Computed values

According to harmonic transition-state theory on RPBE//rev-vdW-DF2, F* + SiH4* → HF* + SiH3* on Si-terminated Mo5Si3(110) (remark: only an estimate, as no saddle converged) has a log10 of the forward rate coefficient in s⁻¹ per surface site at 200 °C, for unit coverages of the reactants of -1.3, a log10 of the forward rate coefficient in s⁻¹ per surface site at 300 °C, for unit coverages of the reactants of 1.3, a log10 of the forward rate coefficient in s⁻¹ per surface site at 400 °C, for unit coverages of the reactants of 3.0 and a log10 of the reverse rate coefficient in s⁻¹ per surface site at 300 °C, for unit coverages of the reacting species of 5.2.